DFT results

Calculations on an N DB with two Si back bonds near the Si3N4/Al0.25Ga0.75N interfaces on the polar faces (4.8 Å into the amorphous Si3N4 from interface 2, the N face, (000-1), of Al0.25Ga0.75N against Si3N4, total charge 0, reaction: N-H → bare N + H on a nearby anion) with HISS + transition-state theory with a kT/h prefactor (remark: one path at one site in one model; not checked against measurements) yield a log10 of the forward rate constant (s⁻¹) from the ZPE-corrected barrier at 125 °C of 11.0, a log10 of the forward rate constant (s⁻¹) from the ZPE-corrected barrier at 400 °C of 12.0, a log10 k_r (s⁻¹, ZPE-corrected, T = 125 °C) of 8.5 and a log10 k_r (s⁻¹, ZPE-corrected, T = 400 °C) of 10.5.
Calculations on an O atom (bonded to C, and to Si of the surface) of intact adsorbed Cr(CO)6 on bare, unpassivated NiSi(010) (space group No. 62, Pnma setting, b shortest) (0.89 nm⁻² coverage) with r2SCAN+rVV10 (remark: the thin slab distorts; the surface is metastable, as it has a lower form; at best metastable, as a reacted form is lower) yield a r(O-C) of 1.37 Å, a length of the O-Si bond to the substrate of 1.68 Å and a height along the surface normal, measured from the adsorbate-free slab's topmost heavy atom of 1.4 Å.
With r2SCAN-D4//ωB97X-D3(BJ), we obtain for the gas-phase dissociation Mo(CO)5(py) → Mo(CO)5 + pyridine (py: pyridine) (remark: not checked against measurements) a bond dissociation energy at 0 K of 1.45 eV.
Calculations on an O atom (bonded to 2 Si at 1.59 to 1.66 Å with an angle of 152°; 3.5 Å from the defect's centre; 0.7 Å into the Si from the interface) at P on Si's site with added H (charge +2; 2.7 Å into the Si from the interface) in a stack of SiO2 on Si(001) with PBEsol ΔSCF on HSE06 geometries (remark: atoms' shifts narrowly missed their lab check; one small model of the interface) yield a defect-induced shift in the O 1s binding energy of the same atom of 1.15 eV, an O 1s initial-state shift referenced to the same atom without the defect of 1.18 eV and a final-state contribution to the O 1s core-level shift relative to the same atom without the defect of -0.03 eV.